Relaxed structures from a DFT study of these cases:
- an N dangling bond (backed by two Si) with Se in place of the N near the interface of Si2N2O on Si(001)
- an N dangling bond (backed by two Si) near the interface of Si2N2O on Si(001)

They can include metastable forms and reference structures, such as a clean host or a free molecule. Learned potentials proposed many of the starting structures, and made any amorphous part.

A periodic cell (H7N49O25SeSi161, charge +3, net moment 1 μB), relaxed in r2SCAN:
243
Lattice="11.5491 0 0 0 11.5491 0 -0.0578 0.2343 28.0609" pbc="T T T"
O 7.351 7.443 0.101
N 11.331 0.221 0.181
N 3.5 3.334 0.367
Si 9.499 3.913 0.707
Si 6.547 11.478 0.672
Si 5.886 7.623 0.846
Si 1.388 0.33 0.893
Si 5.096 3.692 0.927
Si 1.362 7.765 0.883
Si 9.712 0.096 0.992
Si 10.47 7.807 0.989
Si 2.073 4.026 1.133
Si 1.899 9.797 2.047
Si 5.808 1.802 2.13
Si 9.618 5.868 2.085
Si 5.958 9.634 2.104
Si 5.585 5.709 2.194
Si 9.529 2.071 2.26
Si 9.76 9.667 2.265
Si 1.679 2.091 2.424
Si 1.918 5.984 2.361
Si 7.64 5.808 3.446
Si 3.897 9.754 3.375
Si 3.805 1.905 3.496
Si 7.626 1.982 3.595
Si 11.47 5.778 3.594
Si 7.781 9.619 3.568
Si 0.097 9.747 3.619
Si 11.363 2.037 3.745
Si 3.822 5.922 3.686
Si 3.823 3.878 4.882
Si 7.657 3.936 4.909
Si 7.68 7.698 4.914
Si 11.529 7.762 4.923
Si 3.859 7.892 4.917
Si 3.828 11.584 4.9
Si 7.692 11.574 4.925
Si 11.512 0.072 5.024
Si 11.473 3.952 5.056
Si 1.923 0.07 6.304
Si 5.751 0.06 6.268
Si 1.921 3.888 6.28
Si 5.733 3.924 6.261
Si 9.534 3.927 6.336
Si 1.919 7.784 6.269
Si 5.764 7.8 6.293
Si 9.598 7.751 6.294
Si 9.574 11.593 6.34
Si 5.739 2.001 7.632
Si 1.926 5.831 7.611
Si 5.725 5.842 7.635
Si 1.911 1.991 7.663
Si 9.572 1.991 7.673
Si 9.579 5.842 7.684
Si 1.893 9.692 7.658
Si 5.755 9.716 7.667
Si 9.572 9.672 7.687
Si 3.826 2.014 9.019
Si 7.646 2.005 9.019
Si 11.518 1.999 9
Si 0 5.798 8.975
Si 3.812 5.819 9.007
Si 7.641 5.829 9.018
Si 3.821 9.71 9.019
Si 11.522 9.686 9.019
Si 7.652 9.717 9.052
Si -0.006 7.718 10.317
Si 3.81 7.753 10.33
Si 3.808 0.101 10.381
Si 7.649 0.111 10.405
Si 11.52 0.086 10.358
Si -0.018 3.904 10.388
Si 3.795 3.917 10.413
Si 7.65 3.908 10.407
Si 7.638 7.761 10.351
Si 9.604 7.718 11.634
Si 1.88 0.128 11.745
Si 9.607 0.1 11.722
Si 1.902 7.744 11.696
Si 5.711 7.724 11.702
Si 5.714 0.128 11.767
Si 1.873 3.91 11.812
Si 5.717 3.903 11.777
Si 9.604 3.904 11.751
Si 9.61 9.647 12.938
Si 1.84 9.699 12.989
Si 5.677 9.675 12.978
Si 9.658 1.991 13.147
Si 5.735 5.827 13.116
Si 1.89 5.872 13.133
Si 9.562 5.859 13.063
Si 1.893 1.997 13.229
Si 5.701 2.029 13.219
Si 7.66 9.559 14.197
Si 3.742 9.693 14.325
Si 11.459 6.002 14.431
Si 11.479 9.739 14.358
Si 7.72 1.99 14.469
Si 3.835 5.792 14.513
Si 7.667 5.795 14.478
Si -0.016 2.048 14.648
Si 3.784 2.001 14.688
Si 7.628 11.434 15.519
Si 3.699 7.801 15.695
Si 7.533 7.777 15.736
Si 0.042 4.164 15.831
Si 11.337 7.94 15.838
Si 7.852 3.902 15.888
Si 3.779 11.458 15.875
Si 11.468 11.521 15.884
Si 3.83 3.989 16.096
Si 5.829 10.664 16.809
Si 5.582 8.161 17.016
Si 9.386 11.276 17.029
Si 1.795 7.873 17.086
Si 5.946 3.634 17.223
Si 9.307 8.242 17.184
Si 9.788 4.453 17.279
Si 1.825 4.656 17.341
Si 1.824 11.12 17.254
O 9.322 1.114 17.946
N 1.731 6.312 18.032
N 1.921 9.463 17.96
N 9.042 9.826 18.03
N 6.147 2.132 18.269
H 10.008 3.449 18.344
O 5.398 7.221 18.378
O 1.477 3.524 18.491
Si 6.16 0.434 18.633
N 1.933 0.676 18.592
N 6.345 4.647 18.636
Si 9.766 6.501 18.639
Si 1.716 2.223 19.417
Si 5.508 5.948 19.402
Si 8.954 1.397 19.482
Si 6.641 3.213 19.525
N 11.121 7.229 19.532
Si 8.281 9.886 19.593
N 4.888 11.263 19.586
Si 3.335 0.387 19.687
Si 1.162 6.612 19.683
Si 1.706 9.498 19.673
N 7.759 11.68 19.826
N 3.369 2.082 19.935
O 6.75 9.379 19.894
N 8.175 2.801 20.044
N 4.099 5.135 19.967
O 0.138 9.791 20.007
N 2.14 7.956 20.336
O 10.212 1.109 20.443
Se 8.84 5.943 20.589
Si 10.829 8.56 20.624
N 2.592 10.655 20.591
Si 4.105 3.429 20.653
Si 5.474 10.034 20.744
O 5.688 3.105 20.841
N 1.326 5.355 20.778
O 6.243 6.492 20.782
N 9.214 9.062 20.777
N 0.811 2.509 20.936
Si 3 5.49 21.23
N 4.739 8.612 21.442
Si 10.879 2.033 21.618
Si 7.552 0.3 21.662
Si 8.42 3.21 21.731
O 10.03 3.427 21.809
Si 1.333 3.929 21.776
Si 3.092 8.148 21.813
N 3.049 3.899 21.862
N 6.044 11.174 21.953
Si 5.925 7.454 22.079
O 11.409 8.242 22.114
H 7.578 4.265 22.266
Si 2.452 10.806 22.267
N 8.749 10.952 22.409
N 8.059 1.714 22.533
N 3.066 6.596 22.506
Si 8.717 9.27 22.464
O 3.647 0.198 22.714
N 7.224 8.432 22.701
O 1.105 11.462 22.812
N 2.584 9.282 22.968
Si 5.161 0.352 23.22
N 10.776 1.402 23.246
N 5.194 2.059 23.392
N 0.811 4.253 23.427
N 5.397 6.393 23.445
Si 9.175 0.696 23.47
H 6.069 2.562 23.455
Si 11.092 8.056 23.706
H 6.958 8.608 23.672
Si 0.849 1.084 23.91
O 7.948 6.035 23.857
N 10.536 6.477 23.905
N 9.726 9.089 23.922
N 2.226 2.129 23.967
Si 3.789 5.984 23.981
Si 3.894 2.619 24.31
N 3.507 4.326 24.434
Si 11.32 5.089 24.412
Si 6.528 5.954 24.604
Si 2.181 9.364 24.624
Si 1.904 3.686 24.663
Si 9.216 5.93 24.809
N 0.884 8.195 24.792
N 5.437 11.36 24.805
H 1.732 10.685 24.937
N 8.536 11.544 24.943
N 9.88 4.339 25.009
H 5.279 10.403 25.091
O 6.535 4.46 25.233
Si 9.222 10.008 25.298
N 3.217 6.796 25.396
O 0.595 0.722 25.475
O 3.44 9.316 25.721
Si 1.515 6.982 25.847
O 6.446 7.112 25.758
N 0.677 5.529 25.859
N 4.144 2.076 25.977
Si 5.429 0.967 26.071
O 8.094 9.178 26.137
N 6.875 1.945 26.155
O 8.929 6.671 26.23
N 9.804 1.729 26.336
N 1.645 3.245 26.333
O 10.447 10.471 26.282
Si 8.267 0.974 26.385
Si 9.77 3.427 26.441
Si 10.991 0.466 26.545
Si 6.879 3.615 26.601
Si 7.71 7.684 26.604
Si 3.547 7.963 26.631
Si 2.948 2.433 27.141
Si 0.801 4.423 27.246
N 8.377 3.88 27.361
N 1.978 7.684 27.369
O 5.457 11.646 27.461
O 5.795 4.218 27.598
H 9.999 8.182 27.643
N 10.796 3.982 27.696
O 4.709 8.035 27.721
O 2.416 1.018 27.803
N 8.15 0.284 28.03

A periodic cell (H7N49O25SeSi161, charge +4), relaxed in r2SCAN:
243
Lattice="11.5491 0 0 0 11.5491 0 -0.0578 0.2343 28.0609" pbc="T T T"
N 8.205 0.082 -0.003
O 7.36 7.408 0.115
N 11.325 0.257 0.213
N 3.496 3.355 0.386
Si 9.493 3.943 0.715
Si 6.545 11.495 0.697
Si 1.384 0.35 0.916
Si 5.095 3.712 0.934
Si 5.908 7.62 0.875
Si 1.367 7.78 0.909
Si 9.708 0.12 1.02
Si 10.473 7.823 0.997
Si 2.07 4.048 1.153
Si 5.803 1.821 2.14
Si 9.613 5.889 2.097
Si 5.965 9.641 2.118
Si 1.897 9.813 2.063
Si 5.587 5.714 2.218
Si 9.522 2.102 2.271
Si 9.757 9.678 2.273
Si 1.676 2.113 2.443
Si 1.912 6 2.386
Si 3.898 9.764 3.379
Si 3.803 1.918 3.503
Si 7.641 5.815 3.459
Si 7.621 1.997 3.602
Si 11.459 5.785 3.604
Si 7.783 9.631 3.579
Si 0.091 9.758 3.627
Si 3.819 5.928 3.7
Si 11.354 2.051 3.753
Si 3.822 0.044 4.899
Si 3.814 3.887 4.891
Si 7.653 3.946 4.92
Si 7.676 7.707 4.918
Si 11.517 7.77 4.925
Si 3.852 7.903 4.919
Si 7.689 11.588 4.927
Si 11.499 0.084 5.026
Si 11.463 3.964 5.066
Si 1.913 0.078 6.294
Si 5.745 0.071 6.261
Si 9.565 0.053 6.342
Si 1.911 3.89 6.281
Si 5.726 3.93 6.264
Si 9.526 3.929 6.346
Si 1.907 7.784 6.259
Si 5.758 7.806 6.287
Si 9.589 7.755 6.296
Si 5.728 2.006 7.628
Si 1.912 5.836 7.604
Si 5.715 5.851 7.628
Si 1.871 9.696 7.634
Si 5.748 9.724 7.647
Si 1.897 1.992 7.658
Si 9.56 1.993 7.679
Si 9.568 5.847 7.685
Si 9.559 9.677 7.681
Si 3.812 2.011 9.007
Si 7.63 2.005 9.017
Si 11.509 1.995 8.999
Si -0.011 5.799 8.971
Si 3.799 5.824 8.992
Si 7.626 5.834 9.014
Si 3.803 9.708 8.971
Si 7.636 9.721 9.038
Si 11.51 9.685 9.005
Si -0.019 7.722 10.306
Si 3.793 7.771 10.291
Si 7.617 7.769 10.339
Si 3.787 11.628 10.339
Si 11.507 11.626 10.348
Si 7.628 0.108 10.396
Si 3.776 3.92 10.39
Si 7.628 3.91 10.398
Si 11.518 3.902 10.38
Si 9.586 7.727 11.615
Si 1.878 0.106 11.717
Si 9.586 3.898 11.734
Si 5.677 7.741 11.67
Si 1.9 7.759 11.668
Si 5.673 11.64 11.731
Si 9.59 11.639 11.705
Si 1.864 3.911 11.797
Si 5.689 3.897 11.759
Si 9.595 9.644 12.936
Si 9.54 5.861 13.03
Si 1.839 9.693 12.99
Si 5.658 9.664 12.989
Si 9.638 1.981 13.125
Si 5.668 5.847 13.065
Si 1.896 5.893 13.096
Si 1.905 1.973 13.181
Si 5.627 1.988 13.156
Si 7.652 9.544 14.205
Si 3.729 9.686 14.346
Si 11.468 9.768 14.347
Si 7.637 1.899 14.36
Si 7.602 5.807 14.386
Si 11.459 6.048 14.36
Si 3.809 5.798 14.519
Si 0.01 2.032 14.578
Si 3.757 1.993 14.692
Si 7.613 11.411 15.546
Si 7.593 3.843 15.661
Si 0.119 4.185 15.681
Si 7.485 7.733 15.726
Si 3.678 7.795 15.727
Si 11.357 7.954 15.82
Si 3.761 11.454 15.895
Si 11.467 11.535 15.894
Si 3.772 4.002 16.116
Si 9.654 3.878 16.715
Si 5.811 10.637 16.823
Si 5.568 8.141 17.044
H 9.903 2.486 17.069
Si 1.781 7.899 17.13
Si 9.28 8.268 17.113
Si 9.385 11.222 17.052
Si 5.882 3.613 17.243
Si 1.814 11.139 17.284
Si 1.763 4.687 17.374
N 1.886 9.481 18.007
O 9.355 0.951 18.082
N 1.651 6.353 18.095
N 9.019 9.772 18.059
N 6.14 2.1 18.265
O 5.443 7.197 18.403
O 1.453 3.522 18.494
Si 6.141 0.406 18.642
N 1.932 0.688 18.629
N 6.359 4.609 18.642
Si 10.009 6.771 18.668
Se 9.945 4.646 18.866
Si 1.717 2.242 19.443
Si 5.595 5.943 19.447
Si 6.645 3.168 19.521
Si 8.958 1.308 19.578
Si 8.256 9.846 19.639
N 4.885 11.264 19.62
Si 3.339 0.411 19.725
Si 1.7 9.55 19.724
Si 1.176 6.661 19.779
N 11.126 7.333 19.773
N 3.374 2.112 19.95
O 6.726 9.351 19.916
N 7.75 11.628 19.9
N 4.176 5.161 20.044
N 8.18 2.746 20.052
O 0.136 9.907 20.071
N 2.132 8.011 20.4
O 10.226 1.097 20.534
N 2.605 10.685 20.642
Si 4.135 3.438 20.692
N 1.37 5.369 20.811
O 6.409 6.502 20.779
Si 10.855 8.711 20.766
N 9.181 9.007 20.846
Si 5.46 10.022 20.776
O 5.711 3.064 20.852
N 0.816 2.538 20.966
Si 3.043 5.504 21.279
N 4.753 8.575 21.449
Si 7.528 0.285 21.723
Si 10.888 2.071 21.666
Si 8.406 3.195 21.739
O 10.008 3.459 21.803
Si 1.364 3.944 21.813
N 3.077 3.908 21.899
Si 3.108 8.168 21.87
N 6.022 11.157 22.003
H 7.647 4.39 22.075
Si 5.966 7.428 22.071
O 11.454 8.427 22.237
Si 2.454 10.835 22.319
Si 8.693 9.281 22.549
N 8.756 10.964 22.456
N 8.037 1.728 22.572
N 3.056 6.615 22.553
O 3.632 0.26 22.739
N 7.206 8.447 22.749
O 1.092 11.471 22.858
N 2.639 9.317 23.028
Si 5.144 0.372 23.259
N 10.771 1.447 23.291
N 5.193 2.081 23.423
N 0.819 4.279 23.445
N 5.41 6.368 23.429
Si 9.175 0.722 23.516
H 6.072 2.565 23.55
H 6.885 8.64 23.699
O 7.967 6.036 23.841
Si 11.101 8.128 23.804
N 10.563 6.531 23.911
Si 0.844 1.105 23.95
N 2.215 2.155 23.997
Si 3.802 5.999 24.012
N 9.693 9.106 24.009
Si 3.886 2.638 24.341
Si 11.339 5.135 24.424
N 3.505 4.346 24.471
Si 6.546 5.957 24.593
Si 1.898 3.714 24.699
Si 2.221 9.409 24.684
Si 9.231 5.971 24.802
N 5.426 11.38 24.838
N 0.901 8.261 24.868
N 9.898 4.384 25.015
H 1.811 10.75 24.971
N 8.52 11.578 24.982
H 5.29 10.42 25.128
O 6.549 4.468 25.232
N 3.24 6.832 25.416
Si 9.186 10.041 25.368
O 0.584 0.725 25.507
O 6.453 7.122 25.741
O 3.465 9.345 25.79
N 0.704 5.556 25.868
Si 1.54 7.012 25.881
N 4.134 2.093 26.004
Si 5.42 0.987 26.105
N 6.862 1.972 26.187
O 8.937 6.719 26.214
O 8.05 9.217 26.197
O 10.415 10.507 26.342
Si 8.26 1.015 26.421
N 9.799 1.769 26.356
N 1.632 3.26 26.361
Si 9.771 3.471 26.447
Si 10.978 0.5 26.581
Si 6.875 3.644 26.616
Si 7.699 7.697 26.614
Si 3.572 7.975 26.672
Si 2.939 2.451 27.167
Si 0.802 4.453 27.267
N 8.375 3.92 27.365
N 2.008 7.682 27.41
O 5.453 11.662 27.489
O 5.784 4.254 27.603
H 10.007 8.184 27.648
N 10.79 4.027 27.705
O 4.741 8.034 27.747
O 2.412 1.035 27.827

A periodic cell (H7N49O25SeSi161), relaxed in r2SCAN:
243
Lattice="11.5491 0 0 0 11.5491 0 -0.0578 0.2343 28.0609" pbc="T T T"
O 7.361 7.517 0.125
N 11.321 0.23 0.169
N 3.494 3.336 0.37
Si 9.487 3.915 0.728
Si 6.534 11.489 0.679
Si 1.375 0.336 0.896
Si 5.094 3.704 0.931
Si 5.886 7.648 0.871
Si 1.356 7.776 0.922
Si 9.696 0.099 0.985
Si 10.473 7.815 1.002
Si 2.068 4.028 1.148
Si 1.895 9.815 2.046
Si 5.813 1.814 2.109
Si 9.621 5.874 2.083
Si 5.957 9.654 2.108
Si 5.583 5.718 2.184
Si 9.523 2.063 2.252
Si 9.754 9.681 2.258
Si 1.667 2.088 2.415
Si 1.921 5.986 2.371
Si 7.643 5.816 3.444
Si 3.895 9.762 3.384
Si 3.805 1.918 3.485
Si 7.624 1.99 3.592
Si 11.473 5.777 3.601
Si 7.784 9.621 3.573
Si 0.091 9.751 3.621
Si 11.357 2.042 3.744
Si 3.828 5.932 3.691
Si 3.83 0.049 4.888
Si 3.836 3.883 4.866
Si 7.674 3.94 4.893
Si 7.685 7.703 4.91
Si 11.536 7.766 4.918
Si 3.869 7.898 4.915
Si 7.7 11.583 4.911
Si 11.514 0.077 5.016
Si 11.478 3.947 5.049
Si 5.748 3.937 6.245
Si 1.929 0.072 6.297
Si 5.761 0.061 6.255
Si 1.932 3.894 6.268
Si 9.543 3.936 6.334
Si 9.606 7.747 6.295
Si 1.928 7.784 6.271
Si 5.774 7.801 6.295
Si 9.58 11.595 6.335
Si 5.771 2.011 7.604
Si 1.946 5.825 7.609
Si 5.743 5.84 7.632
Si 1.93 1.997 7.651
Si 9.586 1.995 7.662
Si 9.592 5.839 7.687
Si 1.906 9.696 7.654
Si 5.773 9.72 7.657
Si 9.581 9.672 7.68
Si -0.014 1.998 8.99
Si 3.86 2.022 8.988
Si 7.664 2.005 9.011
Si 0.017 5.797 8.977
Si 3.833 5.815 9.008
Si 7.657 5.831 9.025
Si -0.015 9.684 9.013
Si 3.844 9.708 9.01
Si 7.666 9.715 9.051
Si 3.862 0.119 10.35
Si 0.012 7.717 10.316
Si 3.841 7.75 10.326
Si -0.01 0.087 10.351
Si 7.673 0.114 10.401
Si 0.002 3.895 10.392
Si 3.832 3.904 10.411
Si 7.673 3.899 10.41
Si 7.655 7.759 10.358
Si 9.625 7.72 11.636
Si 1.934 0.15 11.687
Si 9.625 0.098 11.72
Si 5.734 7.718 11.709
Si 1.93 7.754 11.68
Si 5.746 0.119 11.77
Si 1.906 3.894 11.801
Si 5.748 3.878 11.79
Si 9.623 3.89 11.761
Si 9.637 9.649 12.943
Si 1.926 9.741 12.931
Si 5.717 9.668 12.988
Si 5.766 5.808 13.12
Si 1.932 5.87 13.1
Si 9.587 5.853 13.063
Si 1.92 1.973 13.217
Si 5.741 2.004 13.248
Si 9.67 1.973 13.17
Si 7.687 9.522 14.214
Si 3.785 9.692 14.325
Si 0.023 9.827 14.256
Si 11.511 5.993 14.385
Si 7.751 1.936 14.53
Si 3.858 5.787 14.495
Si 7.695 5.768 14.485
Si 0.013 2.01 14.641
Si 3.8 1.963 14.682
Si 7.664 11.358 15.588
Si 3.777 7.793 15.695
Si -0.011 8.015 15.657
Si 0.093 4.14 15.782
Si 7.607 7.733 15.763
Si 7.846 3.881 15.922
Si 3.808 11.43 15.903
Si 11.461 11.493 15.919
Si 3.818 3.972 16.053
Si 9.572 8.234 16.918
Si 5.851 10.664 16.892
Si 1.869 7.866 17.071
Si 5.625 8.15 17.069
Si 9.388 11.147 17.141
Si 5.882 3.626 17.206
Si 9.863 4.352 17.244
Si 1.838 4.628 17.319
Si 1.837 11.102 17.251
O 9.288 1.029 17.984
N 1.719 6.292 18.019
N 1.93 9.443 17.977
N 9.134 9.614 18.047
N 6.08 2.153 18.241
H 10.146 3.349 18.293
Si 10.078 6.507 18.322
O 5.197 7.247 18.428
O 1.487 3.507 18.486
N 1.924 0.657 18.597
N 6.156 4.632 18.619
Si 6.159 0.471 18.715
Se 8.045 6.732 19.143
Si 1.707 2.204 19.416
Si 5.39 5.948 19.424
Si 8.837 1.481 19.466
Si 6.587 3.237 19.498
Si 8.303 8.956 19.491
N 11.124 7.101 19.6
N 4.854 11.223 19.605
Si 3.312 0.351 19.707
Si 1.192 6.564 19.69
Si 1.693 9.46 19.683
N 7.506 0.476 19.863
N 8.204 3.033 19.944
N 3.344 2.05 19.97
N 4.005 5.096 19.975
O 6.812 9.44 19.966
O 0.12 9.683 20.037
N 2.159 7.92 20.343
O 10.109 1.192 20.428
N 2.535 10.64 20.613
Si 4.077 3.408 20.667
Si 10.88 8.425 20.701
O 5.669 3.1 20.846
N 1.32 5.332 20.819
Si 5.494 10.049 20.779
N 0.789 2.5 20.933
O 6.032 6.431 20.888
N 9.267 8.847 20.914
Si 2.982 5.464 21.285
N 4.724 8.648 21.488
Si 7.493 0.357 21.584
Si 10.824 2.086 21.582
Si 8.412 3.294 21.66
O 10.025 3.518 21.764
Si 1.32 3.904 21.796
Si 3.085 8.145 21.83
N 3.037 3.866 21.906
N 6.024 11.176 21.996
H 7.664 4.458 22.113
Si 5.873 7.465 22.136
O -0.026 8.176 22.176
Si 2.414 10.792 22.286
N 8.707 10.993 22.334
N 8.035 1.792 22.473
N 3.067 6.592 22.537
Si 8.692 9.306 22.468
N 7.19 8.458 22.728
O 3.607 11.731 22.747
O 1.064 11.447 22.834
N 2.557 9.269 22.994
Si 5.129 0.343 23.236
N 10.74 1.444 23.207
Si 9.127 0.736 23.403
N 5.163 2.051 23.403
H 6.038 2.557 23.418
N 0.788 4.26 23.448
N 5.371 6.43 23.526
Si 11.093 8.074 23.74
H 6.869 8.726 23.66
Si 0.801 1.103 23.887
O 7.932 6.075 23.898
N 10.519 6.503 23.945
N 9.737 9.139 23.901
N 2.193 2.134 23.973
Si 3.77 5.99 24.025
Si 3.865 2.621 24.315
Si 11.303 5.106 24.433
N 3.483 4.329 24.462
Si 1.877 3.686 24.682
Si 6.517 5.976 24.652
Si 2.17 9.373 24.652
Si 9.202 5.953 24.843
N 5.402 11.362 24.827
N 0.864 8.22 24.852
N 8.515 11.579 24.9
N 9.859 4.359 25.028
H 1.746 10.706 24.956
H 5.217 10.413 25.124
O 6.534 4.465 25.237
Si 9.204 10.046 25.27
O 0.547 0.732 25.448
N 3.193 6.798 25.435
O 3.434 9.315 25.744
O 6.437 7.103 25.831
N 0.658 5.54 25.883
Si 1.496 6.994 25.89
N 4.118 2.083 25.981
Si 5.404 0.976 26.083
O 8.077 9.194 26.095
N 6.851 1.955 26.157
N 9.78 1.745 26.334
N 1.621 3.246 26.349
O 8.927 6.696 26.266
O 10.407 10.497 26.278
Si 8.246 0.982 26.371
Si 10.967 0.486 26.544
Si 9.749 3.439 26.456
Si 6.864 3.622 26.61
Si 7.71 7.717 26.628
Si 3.534 7.967 26.665
Si 2.932 2.438 27.155
Si 0.785 4.427 27.268
N 8.357 3.889 27.376
N 1.971 7.692 27.404
O 5.433 11.657 27.471
O 5.77 4.239 27.587
H 10.02 8.203 27.65
N 10.777 3.987 27.705
O 4.705 8.05 27.742
O 2.4 1.014 27.793
N 8.133 0.283 28.006

A periodic cell (H7N49O25SeSi161, charge +1, net moment 1 μB), relaxed in r2SCAN:
243
Lattice="11.5491 0 0 0 11.5491 0 -0.0578 0.2343 28.0609" pbc="T T T"
O 7.361 7.496 0.11
N 11.323 0.225 0.168
N 3.498 3.33 0.369
Si 9.488 3.909 0.723
Si 6.538 11.48 0.675
Si 1.377 0.328 0.896
Si 5.099 3.699 0.923
Si 5.894 7.639 0.87
Si 1.357 7.768 0.917
Si 9.697 0.093 0.982
Si 10.472 7.807 0.996
Si 2.072 4.021 1.149
Si 1.894 9.807 2.043
Si 5.814 1.808 2.104
Si 9.618 5.868 2.079
Si 5.961 9.646 2.105
Si 9.522 2.058 2.248
Si 5.585 5.711 2.181
Si 9.753 9.673 2.254
Si 1.667 2.081 2.414
Si 1.919 5.98 2.369
Si 7.64 5.81 3.443
Si 3.895 9.756 3.378
Si 3.805 1.913 3.481
Si 7.622 1.986 3.589
Si 11.469 5.773 3.597
Si 7.785 9.617 3.572
Si 0.089 9.746 3.617
Si 11.354 2.038 3.74
Si 3.827 5.927 3.687
Si 3.826 0.043 4.883
Si 3.831 3.878 4.862
Si 7.666 3.933 4.894
Si 7.68 7.699 4.907
Si 11.53 7.762 4.913
Si 3.865 7.894 4.911
Si 7.695 11.58 4.909
Si 11.508 0.073 5.012
Si 11.471 3.944 5.045
Si 5.737 3.931 6.247
Si 1.924 0.07 6.291
Si 5.754 0.058 6.253
Si 1.926 3.892 6.262
Si 9.536 3.933 6.331
Si 9.6 7.745 6.29
Si 1.922 7.782 6.264
Si 5.768 7.798 6.292
Si 9.574 11.593 6.331
Si 1.919 1.996 7.644
Si 5.755 2.003 7.609
Si 1.936 5.824 7.602
Si 5.733 5.839 7.629
Si 1.898 9.694 7.647
Si 9.576 1.993 7.659
Si 9.583 5.837 7.682
Si 5.764 9.718 7.654
Si 9.573 9.67 7.675
Si 3.838 2.017 8.993
Si 7.654 2.003 9.008
Si 11.526 1.999 8.984
Si 0.007 5.796 8.97
Si 3.821 5.815 9.003
Si 7.647 5.83 9.019
Si 3.832 9.706 9.006
Si 7.657 9.715 9.046
Si 11.526 9.684 9.007
Si 11.526 0.087 10.343
Si 0.001 7.717 10.309
Si 3.827 7.75 10.322
Si 3.833 0.108 10.356
Si 7.659 0.113 10.397
Si -0.008 3.896 10.385
Si 3.82 3.907 10.406
Si 7.661 3.901 10.404
Si 7.643 7.76 10.351
Si 9.613 7.721 11.627
Si 1.901 0.132 11.705
Si 9.616 0.104 11.711
Si 1.913 7.749 11.679
Si 5.721 7.724 11.702
Si 5.726 0.132 11.758
Si 1.894 3.891 11.796
Si 5.736 3.886 11.784
Si 9.612 3.89 11.753
Si 9.613 9.652 12.929
Si 1.879 9.712 12.962
Si 5.678 9.683 12.966
Si 5.754 5.818 13.113
Si 1.927 5.866 13.096
Si 9.574 5.856 13.053
Si 1.916 1.971 13.211
Si 5.728 2.016 13.242
Si 9.662 1.977 13.162
Si 7.652 9.569 14.175
Si 3.759 9.703 14.324
Si 11.507 9.795 14.301
Si 11.497 5.968 14.378
Si 7.742 1.954 14.519
Si 3.849 5.79 14.495
Si 7.687 5.784 14.477
Si 0.011 1.999 14.625
Si 3.793 1.972 14.682
Si 7.648 11.383 15.58
Si 3.742 7.801 15.682
Si 7.537 7.782 15.702
Si 11.498 7.946 15.709
Si 0.12 4.118 15.769
Si 7.842 3.901 15.916
Si 3.795 11.442 15.9
Si 11.462 11.501 15.925
Si 3.83 3.979 16.058
Si 9.453 8.268 16.942
Si 5.837 10.691 16.891
Si 1.857 7.865 17.087
Si 5.578 8.182 17.056
Si 9.388 11.208 17.122
Si 5.895 3.641 17.218
Si 9.888 4.332 17.218
Si 1.856 4.623 17.322
Si 1.837 11.107 17.259
O 9.284 1.079 17.972
N 1.724 6.287 18.028
N 1.922 9.442 17.981
N 9.135 9.672 18.046
N 6.09 2.172 18.254
H 10.168 3.393 18.325
Si 10.187 6.472 18.313
O 5.221 7.255 18.42
O 1.495 3.51 18.49
N 1.931 0.662 18.602
N 6.195 4.657 18.628
Si 6.162 0.486 18.723
Se 8.063 6.841 18.851
Si 1.719 2.208 19.423
Si 5.418 5.963 19.432
Si 8.847 1.492 19.471
Si 6.608 3.252 19.509
Si 8.318 9.03 19.488
N 11.141 7.088 19.608
N 4.861 11.227 19.612
Si 3.318 0.355 19.714
Si 1.224 6.559 19.706
Si 1.691 9.461 19.691
N 7.523 0.471 19.857
N 3.361 2.058 19.966
N 8.221 3.04 19.955
N 4.049 5.121 20.018
O 6.816 9.441 19.955
O 0.11 9.67 20.032
N 2.165 7.924 20.349
O 10.126 1.192 20.417
N 2.535 10.64 20.612
Si 4.098 3.406 20.684
Si 10.882 8.416 20.711
N 1.339 5.325 20.825
O 6.189 6.474 20.826
Si 5.498 10.045 20.782
N 0.803 2.496 20.935
O 5.69 3.106 20.853
N 9.251 8.792 20.907
Si 2.997 5.462 21.309
N 4.742 8.62 21.467
Si 7.51 0.345 21.584
Si 10.838 2.077 21.584
Si 8.427 3.283 21.678
O 10.04 3.51 21.768
Si 1.333 3.894 21.808
Si 3.1 8.143 21.839
N 3.05 3.861 21.913
N 6.041 11.164 21.998
H 7.678 4.446 22.133
Si 5.911 7.453 22.118
O -0.021 8.171 22.176
Si 2.428 10.794 22.288
N 8.734 10.977 22.314
N 8.051 1.775 22.472
Si 8.701 9.294 22.476
N 3.064 6.595 22.551
O 3.625 0.196 22.711
N 7.197 8.463 22.732
O 1.079 11.441 22.837
N 2.587 9.275 22.998
Si 5.14 0.345 23.232
N 10.753 1.432 23.204
Si 9.146 0.718 23.402
N 5.173 2.054 23.399
N 0.799 4.252 23.448
H 6.051 2.552 23.459
N 5.389 6.397 23.483
Si 11.106 8.065 23.748
H 6.854 8.752 23.651
Si 0.814 1.098 23.892
O 7.947 6.064 23.876
N 10.531 6.495 23.942
N 9.749 9.129 23.901
N 2.203 2.131 23.972
Si 3.785 5.984 24.028
Si 3.874 2.616 24.32
Si 11.313 5.098 24.433
N 3.493 4.325 24.464
Si 6.531 5.962 24.628
Si 1.886 3.683 24.691
Si 2.185 9.37 24.657
Si 9.21 5.941 24.835
N 0.883 8.21 24.845
N 5.399 11.357 24.82
N 8.52 11.565 24.89
N 9.869 4.35 25.021
H 1.753 10.701 24.957
H 5.218 10.406 25.115
O 6.548 4.455 25.224
Si 9.21 10.035 25.272
O 0.557 0.724 25.449
N 3.216 6.797 25.434
O 3.444 9.314 25.748
O 6.438 7.099 25.797
N 0.679 5.527 25.876
Si 1.514 6.983 25.887
N 4.124 2.075 25.983
Si 5.408 0.966 26.082
N 6.855 1.945 26.146
O 8.079 9.183 26.087
N 9.784 1.735 26.321
O 8.924 6.684 26.253
O 10.414 10.489 26.274
Si 8.251 0.974 26.365
N 1.626 3.233 26.351
Si 10.973 0.479 26.544
Si 9.754 3.429 26.451
Si 6.868 3.613 26.602
Si 7.706 7.705 26.614
Si 3.545 7.965 26.668
Si 2.937 2.428 27.159
Si 0.791 4.417 27.27
N 8.361 3.879 27.368
N 1.981 7.683 27.401
O 5.439 11.644 27.466
O 5.771 4.23 27.575
H 10.017 8.193 27.644
N 10.78 3.981 27.699
O 4.716 8.046 27.741
O 2.405 1.004 27.794
N 8.138 0.276 27.999
